Simulation summary

Task: estimate the DFT-LDA result for a perovskite (SrTiO3)_4 cell with 1 H inserted interstitially and Sc occupying 1 of the Ti positions (lowest arrangement found, stress-free, space group P1, pseudocubic axes a ≤ b ≤ c) (remark: the same calculation in PBEsol on the r2SCAN+rVV10 structure missed its lab check).
Answer: a-axis high-frequency permittivity ε∞ 5.71, bb component of the electronic dielectric tensor 5.21 and high-frequency dielectric constant along c 5.40

Q: What does binary-encounter-Bethe (BEB) theory on Hartree-Fock orbitals with an ωB97M-V threshold give for gaseous CF3OCH3 (name: methyl trifluoromethyl ether) (remark: not checked against measurements)?
A: The kiz (Maxwellian, Te = 2 eV) is 2.8e-17 m³/s, the kiz (Maxwellian, Te = 3 eV) is 3.7e-16 m³/s, the kiz (Maxwellian, Te = 5 eV) is 3.9e-15 m³/s and the kiz (Maxwellian, Te = 10 eV) is 3.1e-14 m³/s.

Task: estimate the rev-vdW-DF2//r2SCAN+rVV10 result for bis(ethylcyclopentadienyl)ruthenium adsorbed on a full inhibitor layer of 3-hexyne (bound by hexyne → C6H9* + ½ H2; 3.3 per nm²) on bare Mo(110) surface (1.54 nm² cell) (remark: not checked against measurements).
Answer: molecular adsorption energy (negative if bound) -0.70 eV

Q: What does PBEsol ΔSCF on r2SCAN+rVV10 geometries give for an Al atom (bonded to 2 C and Cl, and to F of the surface) of intact adsorbed AlMe2Cl on α-cristobalite SiO2(101) with 4.9 F per nm² (coverage 0.61 per nm²) (remark: its lab check passed, but had no case like this; its calibration, in a metal, may not carry over)?
A: The Al 2p3/2 BE (vs. E_vac of the adsorbate-free surface, one-point calibration to experiment) is 79.53 eV.

Task: estimate the r²SCAN result for a free-standing (0001) slab, 0.64 nm thick, of Ru (ruthenium metal) (#194) (3 atomic layers, with 7.9 O atoms/nm² adsorbed in an ordered layer on the top face, 300 K, current along [11-20]) (remark: not checked against measurements).
Answer: ballistic conductance per unit width at E − EF = -0.2 eV 9.54 G₀/nm, ballistic conductance per unit width at E − EF = -0.1 eV 10.0 G₀/nm, ballistic conductance per unit width at E − EF = +0.1 eV 10.6 G₀/nm and ballistic conductance per unit width at E − EF = +0.2 eV 9.49 G₀/nm

Task: estimate the harmonic transition-state theory on RPBE//rev-vdW-DF2 result for MoF2(a) + H(a) → MoF(a) + HF(a) on tetragonal MoSi2(112) (Si-terminated) (remark: the surface itself rearranges).
Answer: common logarithm of the rate constant of the forward reaction in s⁻¹ per site, at 200 °C and unit coverages 10.1, common logarithm of the rate constant of the forward reaction in s⁻¹ per site, at 300 °C and unit coverages 10.7, common logarithm of the rate constant of the forward reaction in s⁻¹ per site, at 400 °C and unit coverages 11.1 and log10 kb (s⁻¹ per site, unit coverages) at 300 °C 4.7

Task: estimate the r²SCAN result for a gold interstitial defect in hexagonal lanthanum(III) oxide (#164).
Answer: Bader charge of the Au atom in charge state +3 0.99 e, Bader charge of the Au atom in charge state +1 0.31 e and Bader charge of the Au atom in charge state -1 -0.60 e

Task: estimate the B3LYP-D4/C-PCM result for Ge–H bond rupture in aqueous medium with F⁻ as the etching species (SiGe represented by the cluster GeH(SiH3)2–H) (3 further explicit waters, etchant at 1 mol/L, direct path with no adduct) (remark: this method missed its lab check; ωB97M-V's barriers for Ge and SiGe are far above those from measured etch rates).
Answer: Gibbs free energy increase at 25 °C between the two points that define the ωB97M-V barrier 197.0 kJ mol⁻¹

Q: What does one-shot HSE06 on r2SCAN+rVV10 orbitals and geometries give for an unsupported (100) nanosheet comprising 6 cationic layers of m-HfO2 (P21/c) (with 2 H2O taken up on each face per 27 Å² cell) (remark: this method missed its lab check; sensitive to the arrangement of H; the k-mesh can miss a band edge)?
A: The ionisation potential from the bulk valence band maximum averaged over the two faces is 7.90 eV.

Q: What does r2SCAN-D4//ωB97X-D3(BJ) give for the gas-phase reaction MoO2Br2 + SiH3NHSiH3 → MoO2(N(SiH3)2)Br + HBr (second reactant: a molecular model of an imide bridge; surface modeled: silicon nitride) (remark: not checked against measurements)?
A: The 298 K reaction enthalpy is 32.9 kJ mol⁻¹.

Q: What does HSE give for a cobalt atom occupying an aluminum lattice site in Al7N8Sc (#8) (an ordered alloy, on the 2a site with 4 N neighbours at a mean 1.91 Å) (remark: this method missed its lab check on levels)?
A: The full width at half maximum of the emission band at room temperature for electron capture at charge 0 is 0.58 eV.

Q: What does ωB97M-V//ωB97X-D3(BJ) give for the gas-phase dissociative electron attachment e⁻ + Ti(vinyl)Cl3 → TiCl3⁻ + C2H3 (remark: not checked against measurements; unsure, as CCSD(T) disagrees)?
A: The 0 K thermochemical limit for the reaction is 0.22 eV.

Q: What does B2GP-PLYP-D3(BJ)//ωB97X-D3(BJ) give for the dissociative attachment of a free electron to IrCl3(NH2) (gas phase, products IrCl2(NH2)⁻ and Cl) (remark: not checked against measurements; spin-contaminated)?
A: The 0 K thermochemical limit for the reaction is -0.07 eV.

Task: estimate the r2SCAN+rVV10 with HSE06 band edges result for a germanium atom occupying an arsenic lattice site in monoclinic arsenic(III) telluride (on the 4i site with 6 Te neighbours at a mean 2.87 Å, in the growth that favours it most, with chemical potentials relative to the elements of -0.14 eV for Ge and -0.02 eV for As) (remark: not checked against measurements).
Answer: E_f(q = +1, EF = E_VBM) 0.33 eV, E_f(q = 0, EF = E_VBM) 0.48 eV, E_f(q = -1, EF = E_VBM) 0.57 eV and defect formation energy at mid-gap 0.19 eV

Task: estimate the B3LYP-D4/C-PCM result for the fourth intermediate in the aqueous cleavage of the Si-N bond of Si(NH2)3-N(SiH3)2 (a cluster model of silicon nitride) by HF with HCl (3 further explicit waters, etchant at 1 mol/L, its parts already together, associative path; at this point: adduct).
Answer: length of the Si–N bond to the leaving group 1.812 Å

Q: What does optB88-vdW//rev-vdW-DF2 give for N2* → 2 N* on Ir(211) (remark: the same calculation in rev-vdW-DF2 missed its lab check; a much lower path may exist)?
A: The activation barrier relative to the adsorbed reactant is 1.63 eV and the apparent activation energy relative to the gas-phase reactant is 0.67 eV.

Task: estimate the r²SCAN result for C at the Σ11 (332)[1-10] symmetric tilt grain boundary in fcc Cu (one solute atom per 1.20 nm²) (remark: not checked against measurements).
Answer: segregation energy of the interstitial solute to the free surface, referenced to an interstitial site in bulk Cu, most favourable site on either fracture surface (negative favours segregation) -0.60 eV

Task: estimate the HSE06 + Boltzmann transport with a constant mean free path result for Os2Al3 (I4/mmm) (r2SCAN structure) (remark: the same calculation in r2SCAN missed its lab check; so anisotropic that a polycrystal's value can lie far from the mean).
Answer: weak-field ordinary Hall coefficient at 295 K with the magnetic field along the a axis 2.27 ×10⁻¹⁰ m³/C, low-field ordinary Hall coefficient RH at 295 K for B ∥ c 4.13 ×10⁻¹⁰ m³/C and direction-averaged initial slope dρ_H/dB of the ordinary Hall resistivity at 295 K (negative if electron-like) 2.89 ×10⁻¹⁰ m³/C

Task: estimate the r²SCAN result for a hydrogen interstitial defect in MoP (molybdenum monophosphide) (#187) (most stable site, H next to 3 Mo).
Answer: energy quantum of the softest of the three localised hydrogen vibrations with the host held fixed 76 meV, second-lowest of the three local vibrational mode energies of H (host atoms fixed) 170 meV and vibrational quantum hν of H in a rigid host (stiffest of three modes) 170 meV

Q: What does ωB97X-D3(BJ) give for the gas-phase reaction SiCl3(CH2CH2CH3) + SiF(OSiH3)3 → SiFCl2(CH2CH2CH3) + SiCl(OSiH3)3 (second reactant: a molecular model of a fluoride; surface modeled: silica)?
A: The length of the newly formed Si–F bond in the first product is 1.59 Å, the Si–F Mayer bond order in the first product (new bond) is 1.15, the first product's Hirshfeld charge on silicon is 0.43 e, the d(Si–Cl) of the new bond in the second product is 2.06 Å, the Si–Cl Mayer bond order in the second product (new bond) is 1.12 and the Hirshfeld charge of the reaction-site Si atom in the second product is 0.57 e.

Task: estimate the PBE0-D3(BJ)//ωB97X-D3(BJ) result for the gas-phase ion-pair formation e⁻ + GaF3(NHMe2) → GaF3⁻ + HNMe2⁺ + e⁻ (remark: not checked against measurements).
Answer: 0 K thermochemical limit for the reaction 7.97 eV

Q: What does PBEsol ΔSCF on HSE06 geometries give for a Si atom (bonded to 3 Si at 2.34 to 2.39 Å; 2.1 Å from the defect's centre; 6.7 Å into the Si from the interface) at a Si vacancy (charge -1; spin moment 1 μB; 6.7 Å into the Si from the interface) in a stack of SiO2 on (110)-oriented Si (remark: atoms' shifts narrowly missed their lab check; one small model of the interface; the mean of any spin-split line; the frozen core made Si's shifts 12% too large in test molecules; not converged with the cell's size)?
A: The Si 2p core-level binding-energy shift ΔEB from the average peak position inside the pristine silicon is -0.98 eV.

Task: estimate the optB88-vdW//rev-vdW-DF2 result for H loss from Ta(NH)F2* to give TaNF2* and H* on the N-terminated (10-11) facet of epsilon-TaN (remark: this method puts whole depositions too far uphill).
Answer: energy change of the surface reaction, each species adsorbed on its own -0.82 eV

Q: What does r²SCAN give for an O atom (bonded to 3 In and 1 Ga; 3.07 Å from the defect) at an O vacancy (charge 0; the missing O was bonded to 1 In and 2 Ga; nearest metals Ga at 2.0 Å, In at 2.1 Å, Ga at 2.3 Å, In at 2.4 Å and In at 3.2 Å) in a-In-Ga-O (cation ratio In:Ga = 2:1) (remark: not checked against measurements; a learned potential made the glass; with the core hole its sign may differ)?
A: The initial-state O 1s core-level binding energy shift relative to the O average in the defect-free film is 0.56 eV and the O 1s binding energy shift in the initial-state approximation, relative to the same atom without the defect is 0.26 eV.